CsMgAuSe<sub>2</sub> (P2/c, #13) / TASK (remark: doubtful) / hole effective mass m<sub>h</sub>* harmonically averaged over directions 0.634 m₀